the reaction Ti(N(CH3)2)3Cp(g) + 2 SiH3CH3(g) → TiSi2(s) + 7/5 CpH(g) + 3 CH3NCH2(g) + 29/5 H2(g) was studied in ωB97M-V with measured sublimation enthalpies and rev-vdW-DF2's formation energy of the solid (remark: this method missed its lab check), where its ΔH$_r$ at 298 K equals 4.67 eV.
Within optB88-vdW//rev-vdW-DF2, the reaction Mo(PhMe)* → Mo(cyclo[C(CH2)CHCHCHCHCH])* + H* on Mo(110) (remark: this method puts whole depositions too far uphill) is found to have a Δ$_r$E for separately adsorbed species of -0.65 eV.
Within PBEsol on HSE06 geometries, Pt on Si's site in alpha-quartz SiO2 [P3221] (charge 0, spin 1, about C2 symmetry, nucleus: Pt with 4 O at 1.87 to 1.89 Å, part of the defect and with the most spin) is found to have a Voronoi spin population of the atom of 0.931 electrons.
the reaction BCl$_2$(AsH$_3$)(g) + e⁻ → BCl(AsH$_3$)⁺(g) + Cl(g) + 2e⁻ was studied in B2GP-PLYP-D3(BJ)//ωB97X-D3(BJ) (remark: not checked against measurements), where its 0 K thermochemical threshold energy equals 11.02 eV.
An In atom (bonded to 6 O at 2.09 to 2.25 Å) (the lower in coupling of 2 such) in amorphous In-Ga-Zn oxide (In:Ga:Zn = 4:2:3) (defect-free, quenched sample 2) was studied in r²SCAN with semicore states (remark: such values missed their lab check, which had only other elements; a learned potential made the glass), where its C_Q (e²qQ/h) of ¹¹⁵In equals 101 MHz.
the reaction CH3OH* → CH3* + OH* on Ru(0001) precovered with 1.3 (EtCp) per nm² (slab cell with a surface area of 1.59 nm²) was studied in RPBE//rev-vdW-DF2 (remark: only an estimate, as no saddle converged; the clean surface's cell may differ in width), where its E$_{TS}$(covered) − E$_{TS}$(clean), both relative to the gas phase equals -0.01 eV.
a shorted metal-ferroelectric-metal structure of Pca2_1 Hf$_{0.5}$Zr$_{0.5}$O$_2$(111) with Ru(0001) as top and bottom electrodes (6 cation planes thick, ordered alloy, hcp Ru strained to fit the film, abrupt single-domain model, polarization counted from cubic fluorite, with 1/2 O removed and 1/2 F added for each outermost cation at its top interface, polarized away from the top interface) was studied in TASK on r²SCAN+rVV10 geometries (remark: not checked against measurements), where its E$_z$ in the film (+z along the out-of-plane polarization) equals 3.3 MV/cm.
a 4-layer stack of MoSe2 in AbA BcB AbA BcB stacking (sites lettered from the bottom, anions in capitals, doped by two symmetric gates, carriers at 300 K, atoms held fixed) was studied in LDA (remark: not checked against measurements), where its fractional carrier population of layer 1 from the bottom at a p-type doping of 3×10¹³ cm⁻² equals 0.16, its fractional carrier population of layer 2 from the bottom at a p-type doping of 3×10¹³ cm⁻² equals 0.36, its fractional carrier population of layer 3 from the bottom at a p-type doping of 3×10¹³ cm⁻² equals 0.31, its fractional carrier population of layer 4 from the bottom at a p-type doping of 3×10¹³ cm⁻² equals 0.17, its fractional carrier population of layer 1 from the bottom at a p-type doping of 1×10¹³ cm⁻² equals 0.13 and its fractional carrier population of layer 2 from the bottom at a p-type doping of 1×10¹³ cm⁻² equals 0.42.
Within PBEsol + Boltzmann transport, bcc Mo(111) capped with a thin melt-quenched TiN layer (layer atom density 44 per nm², sample mean (N = 2), simulation cell area 155 Å²) (remark: the same calculation in r2SCAN missed its lab check; a learned potential made the layer; so thin a layer can crystallize, which makes the result depend on the cell; a lower electronic state was found but not used) is found to have a fraction of drift momentum lost in surface scattering, 1 - p (0 if specular) of 0.787 and a resistivity increase due to surface scattering times film thickness, per surface, for thick films of 8.85 μΩ cm nm.
Nb on Si's site in Si2ON2 [Cmc21] was studied in r2SCAN (remark: the spin is unsure), where its N$_{unpaired}$ (q = +1) equals 0.0, its N$_{unpaired}$ (q = 0) equals 1, its N$_{unpaired}$ (q = -1) equals 2, its N$_{unpaired}$ (q = -2) equals 1, its μ_Nb in the PAW sphere at defect charge state q = 0 equals 0.75 μ_B and its μ_Nb in the PAW sphere at defect charge state q = -1 equals 1.44 μ_B.
W at an interstitial site (W$_{\mathrm{i}}$) in ordered Hf$_{0.5}$Zr$_{0.5}$O$_2$ [#2] (alloy with an ordered atomic arrangement) was studied in r²SCAN with HSE06 band edges (remark: a lower state may be missing; such peaks were too low in GaN), where its emission peak energy for radiative hole capture in charge state +2 equals 2.21 eV.
the gas-phase dissociation WCp2H⁻ → WCp2 + H⁻ was studied in ωB97M-V//ωB97X-D3(BJ) (remark: not checked against measurements), where its 0 K dissociation energy equals 2.73 eV.
the B interstitial at the coincidence-lattice interface between tetragonal WSi$_2$(110) and Si-terminated 3C-SiC(111) (1 solute per 0.71 nm², 4:9 surface unit cell match, twist angle 0.2°, SiC strain -1.7% and -2.5%) was studied in RPBE (remark: not checked against measurements; an idealized interface, with no sites tried inside the SiC), where its ground-state-site segregation energy from an interstitial site in bulk WSi$_2$ (negative if energetically favourable) equals -2.35 eV.
Within LAK on r²SCAN geometries, an O atom (bonded to 3 Ga; 3.87 Å from the defect) at interstitial H (charge +1; as a hydroxyl; nearest metals Ga at 2.4 Å, Ga at 2.5 Å, Ga at 2.7 Å, Ga at 3.1 Å and Ga at 3.3 Å) in Ga$_2$O$_3$ in the amorphous state (remark: such values missed their lab check; a learned potential made the glass; includes a lasting rearrangement of the glass) is found to have a ¹⁷O NMR quadrupolar coupling parameter C_Q of 4.33 MHz.
Within r2SCAN, a N–C defect pair (N$_{\mathrm{O}}$–C$_{\mathrm{O}}$) in monoclinic hafnium oxide [#14] (charge state +1, 3-fold coordinated O site, C1 symmetry) is found to have a C–N bond length at the defect of 1.290 Å and a total spin moment m$_{spin}$ of 0 μ_B.
Within PBEsol, a substrate-free layer, 1.81 nm thick, parallel to the (111) plane of platinum [#225] (8-layer slab at 300 K, current in the [10$\bar{1}$] direction, from site projections within atomic spheres) is found to have a proportion of the total ballistic conductance G$_{bal}$ in atomic plane 1, counting from the top of 11.7 %, a proportion of the total ballistic conductance G$_{bal}$ in atomic plane 2, counting from the top of 13.4 %, a proportion of the total ballistic conductance G$_{bal}$ in atomic plane 3, counting from the top of 12.3 % and a proportion of the total ballistic conductance G$_{bal}$ in atomic plane 4, counting from the top of 12.6 %.
the C11b WSi2(110) / 2.8 O atoms per nm² / C11b WSi2(110) junction (listed from the bottom up, close-packed rows parallel) was studied in RPBE (remark: the same calculation in r2SCAN missed its lab check; an idealized interface; a lower structure may exist), where its lowest work of separation over all cuts equals 2.82 J m⁻².
O interstitial in amorphous In-Ga-Zn-O (In:Ga:Zn = 1:1:2) (O_a–O_b peroxo species when q = 0, r(O_a–Zn) = 1.96 Å, r(O_a–In) = 2.16 Å, r(O_b–Zn) = 2.00, 2.25 Å) was studied in r2SCAN (remark: a learned potential made the glass; not checked against measurements, and a related check on crystals missed; a single hole may be bound too weakly; one site in one model), where its defect correlation energy U_eff equals -0.41 eV.
Within ωB97X-D3(BJ), gaseous InCl2(NH3)⁻ (singlet, anion of: amminedichloroindium) is found to have a r(In-Cl) (center to ligand) of 2.616 Å, an In–N distance of 2.725 Å, a Cl–In–Cl angle of 97 ° and a ∠Cl–In–N of 75 °.
an isolated MgO(100) slab of 8 cation planes built from the B1 (Fm-3m) phase (2×2 cell, with 2 × (O replaced by 2 F) on each face per 35 Å² cell) was studied in one-shot HSE06 on r²SCAN+rVV10 orbitals and geometries (remark: not checked against measurements; the k-mesh can miss a band edge), where its IP (average of both sides) equals 7.35 eV, its mean of the top- and bottom-surface EAs equals 2.23 eV and its computed E$_{gap}$ (counting any surface states) equals 5.1 eV.
Within transition-state theory on HSE06-D3(BJ)//r²SCAN+rVV10, RuO4 adsorbed on a full inhibitor layer of octylphosphonic acid (bound by OctPO3H2 + NH2* → PC8H18O3* + NH3; 4.3 per nm²) on a-Si$_3$N$_4$ with an areal density of 4.3 per nm² for NH$_2$ and 4.3 per nm² for NH (1.16 nm² periodic slab, gas held at 10 Pa) (remark: not checked against measurements; one patch of a glass that a learned potential made; the slab has a lower form; with estimated vibrations) is found to have a log10(equilibrium coverage) of the molecularly adsorbed species at 250 °C, as a fraction of sites and with reactions neglected of -8.5.
Within HSE06 on r²SCAN geometries, a Zn atom (bonded to 4 O; 3.40 Å from the defect) at interstitial H (charge -1; as a hydroxyl; nearest metals Zn at 2.4 Å, In at 2.5 Å, Zn at 2.6 Å, In at 2.6 Å and Zn at 2.8 Å) in a-InZnO (In:Zn = 1:3) (remark: such values missed their lab check; a learned potential made the glass; metals trap two of the electrons, and in HSE06 such forms are almost never as stable as charge +1; includes a lasting rearrangement of the glass) is found to have a nuclear quadrupole coupling constant C_Q of ⁶⁷Zn of -16.0 MHz.
Within rev-vdW-DF2, the reaction CH3* → CH2* + H* on Si-terminated CoSi2(111) (remark: this method missed its lab check) is found to have a forward barrier E$_a$,fwd, referenced to the adsorbed reactant of 0.73 eV.
the gas-phase dissociative ionization e⁻ + GeCl3(dmae) → GeCl3 + dmae⁺ (rearranged) + 2 e⁻ (dmae: 2-dimethylaminoethoxo) was studied in ωB97M-V//ωB97X-D3(BJ) (remark: not checked against measurements), where its 0 K thermochemical threshold energy equals 8.61 eV.